| formula | system | functional | remark | result |
|---|---|---|---|---|
| amorphous In-Ga oxide (In:Ga = 1:1) | In atom (bonded to 5 O; to 6 O without the defect; 3.91 Å from the defect) at interstitial H (charge +1; as a hydroxyl; nearest metals In at 2.5 Å, In at 2.6 Å, In at 2.7 Å, Ga at 2.8 Å and Ga at 2.8 Å) | r²SCAN | such values missed their lab check, which had only other elements; a learned potential made the glass; includes a lasting rearrangement of the glass | quadrupole coupling C_Q of ¹¹⁵In 313 MHz; field-gradient asymmetry η 0.40 |
| indium gallium oxide (amorphous, 1 In per 2 Ga) | In atom (neighbours O at 2.12, 2.12, 2.15, 2.20, 2.23 and 2.38 Å; nearest metal Ga at 3.07 Å; 2.59 Å from the defect) at interstitial H (charge +1; as a hydroxyl; nearest metals Ga at 2.4 Å, Ga at 2.5 Å, In at 2.6 Å, Ga at 2.9 Å and In at 3.3 Å) | HSE06 on r2SCAN geometries | such values missed their lab check, which had only other elements; a learned potential made the glass; includes a lasting rearrangement of the glass | quadrupole coupling C_Q of ¹¹⁵In 189 MHz; field-gradient asymmetry η 0.72 |
| amorphous indium gallium zinc oxide with an atomic ratio of In:Ga:Zn = 4:1:1 | In atom (with a share of the trapped electrons; neighbours O at 2.13, 2.15 and 2.23 Å; nearest metal In at 2.89 Å; 2.62 Å from the defect) at interstitial H (charge -1; as a hydroxyl; nearest metals In at 2.6 Å, In at 2.7 Å, In at 2.7 Å, In at 2.7 Å and In at 2.7 Å) | HSE06 on r2SCAN geometries | such values missed their lab check, which had only other elements; a learned potential made the glass; the structure isn't a minimum in HSE06; it may ionize in a larger cell; metals trap two of the electrons, and in HSE06 such forms are almost never as stable as charge +1 | quadrupole coupling C_Q of ¹¹⁵In -201 MHz; field-gradient asymmetry η 0.69 |
| amorphous indium gallium zinc oxide with an atomic ratio of In:Ga:Zn = 2:3:1 | In atom (with a share of the trapped electrons; neighbours O at 2.15, 2.23, 2.23 and 2.38 Å; nearest metal Ga at 2.70 Å; 1.59 Å from the defect) at an O vacancy with one H 2.5 Å away (charge -1; as H on metal; the missing O was bonded to 2 In, 1 Ga and 1 Zn; the metals nearest to the vacant site are In at 1.6 Å, Ga at 1.7 Å, Zn at 2.3 Å, In at 2.6 Å and In at 3.5 Å) | HSE06 on r2SCAN geometries | such values missed their lab check, which had only other elements; a learned potential made the glass; metals trap two of the electrons, and in HSE06 such forms are almost never as stable as charge +1 | quadrupole coupling C_Q of ¹¹⁵In -253 MHz; field-gradient asymmetry η 0.65 |
| amorphous indium gallium zinc oxide with an atomic ratio of In:Ga:Zn = 2:1:2 | In atom (bonded to 6 O; 3.74 Å from the defect) at an O vacancy holding one H (charge +1; as H on metal; the missing O was bonded to 2 Ga and 1 Zn; nearest metals Ga at 1.7 Å, Zn at 2.1 Å, Ga at 2.8 Å, Zn at 2.9 Å and In at 3.4 Å) | LAK on r2SCAN geometries | such values missed their lab check, which had only other elements; a learned potential made the glass; includes a lasting rearrangement of the glass | quadrupole coupling C_Q of ¹¹⁵In -133 MHz |
| amorphous In-Ga oxide (In:Ga = 2:1) | In atom (bonded to 6 O at 2.05 to 2.54 Å), defect-free, quenched sample 3 | LAK on r2SCAN geometries | such values missed their lab check, which had only other elements; a learned potential made the glass | quadrupole coupling C_Q of ¹¹⁵In -231 MHz |
| indium gallium oxide (amorphous, 3 In per 1 Ga) | In atom (bonded to 6 O at 2.13 to 2.35 Å), non-defective cell, melt-quench realization 6 | LAK on r2SCAN geometries | such values missed their lab check, which had only other elements; a learned potential made the glass | quadrupole coupling C_Q of ¹¹⁵In 78 MHz |
| indium zinc oxide (amorphous, 2 In per 1 Zn) | In atom (neighbours O at 2.02, 2.27, 2.27 and 2.30 Å; H at 1.77 Å; nearest metal In at 3.01 Å; 1.77 Å from the defect) at an O vacancy holding one H (charge -1; as H on metal; the missing O was bonded to 3 In and 1 Zn; nearest metals In at 1.8 Å, In at 2.3 Å, Zn at 2.7 Å, In at 3.7 Å and In at 3.8 Å) | r²SCAN | such values missed their lab check, which had only other elements; a learned potential made the glass; it may ionize in a larger cell; metals trap two of the electrons, and in HSE06 such forms are almost never as stable as charge +1 | quadrupole coupling C_Q of ¹¹⁵In -438 MHz; field-gradient asymmetry η 0.29 |
| indium zinc oxide (amorphous, 1 In per 2 Zn) | In atom (bonded to 5 O; 3.88 Å from the defect) at an O vacancy (charge 0; the missing O was bonded to 1 In and 3 Zn; nearest metals Zn at 1.5 Å, Zn at 1.7 Å, Zn at 1.8 Å, In at 2.8 Å and In at 2.9 Å) | HSE06 on r2SCAN geometries | such values missed their lab check, which had only other elements; a learned potential made the glass | quadrupole coupling C_Q of ¹¹⁵In 168 MHz |
| amorphous In-Ga-Zn oxide (In:Ga:Zn = 10:1:1) | In atom (bonded to 6 O; 3.85 Å from the defect) (the lower in coupling of 2 such) at an O vacancy (charge +2; the missing O was bonded to 2 In and 1 Zn; nearest metals Zn at 1.7 Å, In at 2.5 Å, In at 2.6 Å, In at 3.4 Å and In at 3.5 Å) | LAK on r2SCAN geometries | such values missed their lab check, which had only other elements; a learned potential made the glass; the sign means little, as η is near 1 | quadrupole coupling C_Q of ¹¹⁵In 129 MHz |
| amorphous In2O3 | In atom (bonded to 6 O; 3.08 Å from the defect) at an O vacancy holding two H (charge 0; as two H on metals; the missing O was bonded to 4 In; nearest metals In at 2.0 Å, In at 2.2 Å, In at 2.3 Å, In at 2.4 Å and In at 3.3 Å) | r²SCAN | such values missed their lab check, which had only other elements; a learned potential made the glass | quadrupole coupling C_Q of ¹¹⁵In -125 MHz; field-gradient asymmetry η 0.74 |
| amorphous In-Zn oxide (In:Zn = 5:1) | In atom (bonded to 5 O; 2.95 Å from the defect) at an O vacancy holding two H (charge 0; as two H on metals; the missing O was bonded to 2 In and 1 Zn; nearest metals Zn at 1.9 Å, In at 2.2 Å, In at 2.4 Å, Zn at 3.2 Å and In at 3.4 Å) | LAK on r2SCAN geometries | such values missed their lab check, which had only other elements; a learned potential made the glass; the structure isn't a minimum in HSE06 | quadrupole coupling C_Q of ¹¹⁵In -154 MHz |
| amorphous indium gallium zinc oxide with an atomic ratio of In:Ga:Zn = 2:1:1 | In atom (bonded to 5 O; 3.38 Å from the defect) at two interstitial H from a split H2 (charge 0; as one H on metal and a hydroxyl; the metals nearest to either H are In at 1.7 Å, Zn at 2.5 Å, Ga at 2.6 Å, In at 2.6 Å and Ga at 3.0 Å) | LAK on r2SCAN geometries | such values missed their lab check, which had only other elements; a learned potential made the glass; the structure isn't a minimum in HSE06 | quadrupole coupling C_Q of ¹¹⁵In -500 MHz |
| amorphous In-Ga-Zn oxide (In:Ga:Zn = 3:2:1) | In atom (bonded to 6 O; 2.97 Å from the defect) at interstitial H (charge -1; as H on metal; nearest metals In at 1.8 Å, In at 1.9 Å, In at 2.7 Å, In at 3.0 Å and Zn at 3.2 Å) | LAK on r2SCAN geometries | such values missed their lab check, which had only other elements; a learned potential made the glass; usually not the lowest form at this charge | quadrupole coupling C_Q of ¹¹⁵In 195 MHz |
| amorphous indium gallium zinc oxide with an atomic ratio of In:Ga:Zn = 3:1:1 | In atom (bonded to 6 O at 2.05 to 2.34 Å), non-defective cell, melt-quench realization 7 | LAK on r2SCAN geometries | such values missed their lab check, which had only other elements; a learned potential made the glass | quadrupole coupling C_Q of ¹¹⁵In -295 MHz |
| amorphous indium gallium zinc oxide with an atomic ratio of In:Ga:Zn = 1:4:1 | In atom (bonded to 6 O; 3.57 Å from the defect) at an O vacancy holding one H (charge -1; as H on metal; the missing O was bonded to 2 Ga; nearest metals Ga at 1.9 Å, Ga at 2.3 Å, Zn at 2.6 Å, Ga at 2.9 Å and Zn at 3.0 Å) | HSE06 on r2SCAN geometries | such values missed their lab check, which had only other elements; a learned potential made the glass; metals trap two of the electrons, and in HSE06 such forms are almost never as stable as charge +1; the sign means little, as η is near 1 | quadrupole coupling C_Q of ¹¹⁵In 108 MHz |